Simulation summary

Formula  Space group  System  Method  Remark  Result
Ta$_2$Ba$_3$O$_8$  R$\bar{3}$m, #166  tungsten atom occupying a tantalum lattice site, 1 out of 4  r2SCAN+D3(BJ)  -  ΔE$_{sub}$ 3.91 eV
GaRuV  I4mm, #107  -  LDA  doubtful: it includes the strain energy of another functional's geometry  formation energy from the elements -0.36 eV/atom